First-principles data

Compound; Space group; Case; Functional; Remark; Result
beta-Si3N4; P63/m; C on Si's site next to a vacancy of N, charge 0, Cs symmetry, atom: the defect's C, with 3 N as neighbours; HSE06 at r2SCAN's lattice; -; Einstein frequency along the stiffest axis (all other atoms fixed) 942 cm-1
corundum (alumina); -; defect pair of nitrogen incorporated on the oxygen sublattice and a missing aluminum atom (N_O–v_Al), charge -3, spin 1/2, about C1 symmetry, nucleus: Al with 6 O at 1.91 to 1.92 Å, part of the defect, 3.71 Å from the atom with the most spin; HSE06; the isotropic part lacks core polarization; "²⁷Al Fermi contact coupling A_iso -0.32 MHz; axial part b of the aluminum-27 hyperfine interaction (A∥ = A_iso + 2b) 0.41 MHz"
reaction of adsorbed Al(CH3)3 with adsorbed MoO2I2 to form adsorbed Al(CH3)3I and MoO2I on Mo(110); -; -; harmonic transition-state theory on RPBE//rev-vdW-DF2; "an adsorbate has partly split; a pose with a barely broken bond is lower; a bond is so stretched that an adsorbate may be little more than its pieces; close to its periodic image, so may depend on the cell's size; only an estimate, as no saddle converged"; base-10 logarithm of the per-site reverse rate constant in s⁻¹ at 300 °C and unit coverages 4.9
a-InGaO (In:Ga = 2:1); -; "O atom (bonded to 3 In; 2.70 Å from the defect) at interstitial H (charge -1; as H on metal; nearest metals In at 1.9 Å, In at 1.9 Å, In at 2.8 Å, In at 3.0 Å and In at 3.3 Å)"; HSE06 on r2SCAN geometries; "such values missed their lab check; a learned potential made the glass; usually not the lowest form at this charge; includes a lasting rearrangement of the glass"; C_Q(¹⁷O) 5.98 MHz
wurtzite AlN with Mg on 16.7% of the cation sites and Ge on 16.7% of the cation sites; -; stress-free, one quasi-random Al32Mg8Ge8N48 cell; HSE06; -; piezoelectrically stiffened longitudinal sound velocity along the c axis 9.92 km/s
gaseous CCl⁻; -; anion of: chloromethylidyne radical; ωB97M-V//ωB97X-D3(BJ); -; ground-state 2S + 1 value 3
6-atom indium cluster on the (0001) surface of ruthenium; -; lowest flat-lying form; r2SCAN+rVV10; -; "closest In···In contact within the cluster 2.99 Å; shortest distance to a surface Ru atom 2.67 Å; net Bader charge of the cluster 1.32 e; Σm_Hirshfeld over the cluster atoms (spin only) 0.0 Bohr magnetons; cluster–support adhesion energy, E_adh (gas-phase cluster fixed in the adsorbed geometry as reference, positive for binding) 13.81 eV"
amorphous TiO2 with 4.1 OH/nm²; -; "reaction HfCl4 → HfCl4* (between the inhibitors) at a full inhibitor layer of 3-hexyne (bound by hexyne + H* → C6H11*; 2.7 per nm²), 1.46 nm² cell"; optB88-vdW//r2SCAN+rVV10; "not checked against measurements; a lower path may exist; one patch of a glass that a learned potential made; the top may be a constrained point on the way into the layer"; "TS energy relative to separated reactants -0.30 eV; transition-state energy relative to the adsorbed state 1.53 eV"
gaseous InCl3(OH2); -; name: aquatrichloroindium; binary-encounter-Bethe (BEB) theory on Hartree-Fock orbitals with an ωB97M-V threshold; not checked against measurements; "total electron ionization cross section at 12 eV 0.198 Å²; total electron ionization cross section at 15 eV 2.05 Å²; total electron ionization cross section at 20 eV 5.56 Å²; total electron ionization cross section at 30 eV 10.1 Å²; total electron ionization cross section at 50 eV 14.1 Å²; total electron ionization cross section at 70 eV 15.0 Å²"
wurtzite-structure Al0.75Sc0.25N with 16.7% of its cation sites occupied by Ga; -; (0001) film at -2% biaxial strain, one quasi-random Al28Sc12Ga8N48 cell; r2SCAN; not checked against measurements; "clamped static relative permittivity perpendicular to the c axis 9.13; static dielectric constant along c at fixed strain 11.10"
V_O defect in the TiN(001)–a-Al2O3–TiN(001) sandwich; -; 5.4 Å from the electrode's outer plane at interface 1, in the amorphous Al2O3, at a site bonded to 3 Al, 8.6×10¹³ per cm²; HSE06; one site in one model; "defect charge q for the Fermi level at that of the electrode 2 e; Bader electron transfer from the defect to the electrode 1.35; minimum Al-Al distance across the vacant site 3.96 Å"
*CH3N → *CH3 + *N on TaSi2(10-12) (Si-terminated); -; -; rev-vdW-DF2; "not checked against measurements; the surface itself rearranges"; reaction energy with each species adsorbed separately -0.28 eV